Simulation summary

Calculations on Zr4NiSi4 [C2/m] with r2SCAN+SOC (remark: doubtful: the average over energy may be far from the value at the Fermi level itself, and can even change the other way) yield a density of states within about 0.4 eV of the Fermi level of 0.447 states/eV per atom.
Calculations on ScGeTe3 [P21/m] with r2SCAN+rVV10 yield a mean spacing of the layers of 10.24 Å.
With LDA, we obtain for a sheet of NiFeSe4 [C2/m] (1 layer thick) a net magnetic moment of 0.2 μB per atom.
Calculations on the (010) face of Au2CsP [Cmcm] (film thickness 14.4 Å) with HSE12s yield a computed band gap of 1.6 eV.
With HISS, we obtain for the (010) face of PbHfSr2O6 [P21/c] (film thickness 5.9 Å) (remark: doubtful: it includes the strain energy of another functional's geometry) a surface energy of 1.1 J/m².
With PBEsol, we obtain for a neutral Cs-site vacancy (VCs) (14-fold site) in Bi2CuCs5 [R-3m] (32-atom cell, μi = μi(pure element)) a formation energy of 0.6 eV.
Calculations on PtRhFeMg [F-43m] with PBEsol yield a lowest optical phonon at the zone centre (negative if imaginary) of 137.7 cm⁻¹.
With r2SCAN, we obtain for a (10-11) film of In4PdPt2 (approximately 7 Å thick, indexed in the ordered unit cell, with Al on the outermost In sites) (remark: doubtful) a density of states within about 0.2 eV of the Fermi level of 0.335 states/eV per atom.
Calculations on the (100) surface of Ag2Cu3 [P4/mmm] (4.2 Å film) with PBEsol yield a surface energy of 1.5 J/m².
With r2SCAN, we obtain for the (110) surface of Sr2Sc2O5 [C2/m] (7.7 Å film) an ionization potential of 4.0 eV.
With PBEsol, we obtain for Ga3InPSb3 [P1] (remark: doubtful: it relaxed to a cell whose proportions differ from the given one's by over 8%) a formation energy of -0.1 eV per atom.
With r2SCAN+SOC, we obtain for Ti substituting for Nb (next to 12 Nb, 1 Pd and 1 W) in Nb6WPd [I4/mmm] (1 in 24) a density of states within about 0.4 eV of the Fermi level of 0.813 states/eV per atom.
Calculations on a sheet of FeYF6 with r2SCAN yield a largest spin moment on one atom of 4.183 μB.
With r2SCAN, we obtain for the (100) face of BiPt2Y2 [P4/mbm] (film thickness 3.9 Å) a density of states within about 0.2 eV of the Fermi level of 0.210 states/eV per atom.
Calculations on a substitutional Zn impurity at the Mn site (ZnMn) (next to 4 Ge and 4 Mn) in inverse Heusler CoMn2Ge [F-43m] (1 out of 16) with PET-OMat-S (machine-learned potential) yield a substitution energy of 1.0 eV.
Calculations on K substituting for La in La2Zn3GaGe4 [C222] (1 in 6) with PBEsol yield a substitution energy of 1.5 eV.
With r2SCAN, we obtain for Mo2WTaP4 [P3m1] a density of states within about 0.4 eV of the Fermi level of 0.393 states/eV per atom.
Calculations on Nb2TiGe6 [C222] with PBEsol yield a volume of 16 Å³ per atom.
Calculations on AlGa4N3P2 [C2] with HSE06 yield a computed band gap of 2.4 eV.
With r2SCAN, we obtain for the (010) face of In5AsSb4 [Cm] (film thickness 9.1 Å) an electron affinity of 3.8 eV.
Calculations on Zr4Al [I4/m] with PBEsol yield a density of states within about 0.2 eV of the Fermi level of 1.234 states/eV per atom.
Calculations on a substitutional Pt impurity at the Rh site (PtRh) (site 1 of 2) in Al2CoRh2CrTi2 [P-4m2] (1 out of 8) with mBEEF yield a density of states within about 0.4 eV of the Fermi level of 0.566 states/eV per atom, a net spin moment of the cell of 14.01 μB and a largest spin moment on one atom of 2.361 μB.
Calculations on the (101) face of SnGeSe4 [P-42c] (film thickness 5.0 Å) with PBEsol yield an ionization potential of 5.9 eV.
Calculations on the (110) face of Al4Ru5Nb [P4/mmm] (film thickness 6.4 Å) with r2SCAN yield a mean distance to the nearest neighbour of 2.561 Å, a distance between the film's outermost nuclei of 4.516 Å and a shortest distance between two atoms of 2.523 Å.